Simulation summary

Sn4TiO10(1 1 2) surface (space group P-1, #2) | r2SCAN+rVV10 | VBM depth below vacuum 7.6 eV
Al2Mg2S5 (space group P-3m1, #164) | HSE06 | calculated band-gap energy 2.9 eV
ordered CdSe0.75S0.25 (space group Pmn2_1, #31) | r2SCAN+rVV10 | ρ_calc 5.42 g/cm3 | energy above the convex hull of competing phases 2 meV/atom | cohesive energy 2.80 eV per atom
GaRhSr2 (space group R3m, #160) | r²SCAN | width of the hyperbolic energy window 0.00 eV | C* value in CIELAB colour space 1 | L* 77 | redness (a*) 0.00 | colour coordinate b* -1 | lowest plasma energy Ep over electric-field directions 3.31 eV
Ni3Tb2Si5 (space group Ibam, #72) | r²SCAN (remark: 4f moments left out) | magnetic moment per atom 0.0 μB/atom
BiTi2O2 (space group I4/mmm) | r²SCAN | G-modulus 47 GPa | Young's modulus 119 GPa
CaBe2P2 (space group P-3m1) | HSE06 | calculated band-gap energy 1.4 eV
Nd7Pt3 (space group P63mc) | r²SCAN | G-modulus 17 GPa | Young's modulus 45 GPa
Ni2GeO4 (space group Fd-3m), temperature: 300, mass of: Ni, mass: 24.3 | Boltzmann equation in r2SCAN+U, with Ni's mass set to 24.3 (remark: without scattering by spins) | directionally averaged κL at room temperature from the r2SCAN+U phonon BTE with one element's mass altered 35.97 W/m-K | phonon thermal conductivity κph in the best heat-conducting direction at room temperature with the mass of one atomic species altered (Boltzmann transport, r2SCAN with a Hubbard U correction) 35.97 W/m-K | lattice thermal conductivity along the least conductive direction at room temperature (BTE, r2SCAN+U, atomic mass of one element modified) 35.97 W/m-K | max/min anisotropy of κ_lat at room temperature from the r2SCAN+U phonon BTE with mass substitution on one element 1.00 | mean lattice thermal conductivity κl at room temperature with all elements monoisotopic and one assigned a different mass (Boltzmann transport, r2SCAN with a Hubbard U) 37.77 W/m-K | κL along a at room temperature (r2SCAN+U BTE, one element's mass changed) 35.97 W/m-K
alpha-CuI2O6 | Boltzmann equation in r2SCAN+U | wave-like tunneling fraction of the lattice thermal conductivity at room temperature from the Boltzmann transport equation with r2SCAN+U 20.49 % | average phonon linewidth-to-frequency ratio at room temperature from the Boltzmann transport equation with r2SCAN+U 3.54 %
HfSe (space group P-6m2), (21-30) surface | r2SCAN+rVV10 | specific surface energy 1.9 J/m2
CdZnGe2P4 (space group I-4) | TASK | calculated difference between the minimum direct gap and the fundamental gap with the TASK functional 0.18 eV
SnCdAsP (space group Cc, #9) | r²SCAN | heat of formation -0.2 eV per atom
AgCu2PSe4 (space group I-42m) | r²SCAN | heat of formation -0.2 eV per atom
AlMg4Sc3 (space group Immm, #71) | r²SCAN | ρ_calc 2.46 g/cm3 | energy above the convex hull of competing phases 29 meV/atom | cohesive energy 2.95 eV per atom | electronic DOS g(EF) 0.67 per eV per atom
GaY3N2 (space group P6_3/mmc, #194) | r²SCAN | G-modulus 75 GPa | Young's modulus 183 GPa
In5Hg2Te2(1 0 1) surface (space group Cmce, #64) | r2SCAN+rVV10 | specific surface energy 0.5 J/m2
MnP-type WP (space group Pnma, #62) | r²SCAN | heat of formation -0.4 eV per atom
ordered Mg0.75Zn0.25S (space group P-43m, #215) | r²SCAN | heat of formation -1.5 eV per atom
Zr2CN (space group R-3m) | r2SCAN, from the optical spectrum | plasma frequency of the Drude term 6.21 eV
Sr6YGaB6O18(3-2-12) surface (space group R-3, #148) | r²SCAN | VBM depth below vacuum 5.3 eV
NiAs-type CrSb (space group P63/mmc) | r²SCAN | width of the hyperbolic energy window 0.00 eV | C* value in CIELAB colour space 2 | L* 76 | redness (a*) -2 | colour coordinate b* 2 | lowest plasma energy Ep over electric-field directions 2.92 eV
Ga2Si2O7 (space group C2/c, #15) | HSE06 | magnetic moment per atom 0.0 μB/atom
WFeB (space group Pnma), (013) surface | r²SCAN | specific surface energy 3.4 J/m2
ilmenite-type TiCoO3(20-25) surface | r²SCAN | specific surface energy 1.1 J/m2
HgWO4 (space group P2/c) | r²SCAN | lattice contribution to the thermal conductivity along a at room temperature (Boltzmann transport, r2SCAN functional) 2.46 W/m-K | κph(300 K) parallel to b from the Peierls–Boltzmann equation at the r²SCAN level 1.31 W/m-K | κL along c at room temperature (r2SCAN-BTE) 3.94 W/m-K | thermal-conductivity-weighted median phonon mean free path at room temperature from r2SCAN BTE calculations 4.6 nm | Tr(κL)/3 of the isotopically pure material at room temperature (BTE, r2SCAN functional) 2.58 W/m-K | Γ_4ph/Γ_total of heat-carrying phonons at room temperature (r2SCAN, BTE) 10.8 %
Mn2Lu2O7 (space group Fd-3m, #227) | Boltzmann equation in r2SCAN+U (remark: without scattering by spins) | ratio of κph along the most conductive direction to that along the least conductive (300 K, Boltzmann equation, r²SCAN+U) 1.00 | smallest principal value of the lattice thermal conductivity tensor at room temperature from the Boltzmann transport equation with r²SCAN+U 4.39 W/m-K | κl,avg at room temperature from r²SCAN+U 4.39 W/m-K
TiLi2Cs2O4 (space group P-1, #2) | r2SCAN's bands fitted to HSE06's (with spin-orbit coupling) | HSE06+SOC band gap of the bands used (negative for band overlap) 5.70 eV
ZnBeGe2Sb4 (space group I-42m, #121) | HSE06 | calculated band-gap energy 0.0 eV
Be2PN3 (space group Cmc2_1, #36) | r²SCAN | average sound velocity vm 8.53 km s⁻¹ | fastest elastic wave speed in any crystal direction 13.48 km s⁻¹ | lowest elastic wave velocity along any direction 7.15 km s⁻¹ | characteristic acoustic impedance of the polycrystalline material 39.8 MRayl | Cahill minimum thermal conductivity κ_min at room temperature 1.88 W/m-K
Hf4C3O (space group Cmmm, #65) | the Boltzmann equation for a metal (r2SCAN, scaled by Ziman's formula, with PBEsol's spin-orbit correction) | r2SCAN Ziman electron-phonon resistivity at 77 K, SOC-corrected where applicable 1.56 μΩ cm
NiAs-type PdSb | G₀W₀@r2SCAN | hot-electron lifetime at 2 eV (G0W0) 7.8 fs | electron λ_inel (2 eV, G₀W₀) 7.2 nm | electron λ_inel (5 eV, G₀W₀) 2.7 nm | G0W0 quasiparticle lifetime of holes 2 eV below the Fermi level 10.6 fs | G0W0 hole inelastic mean free path at 2 eV 5.7 nm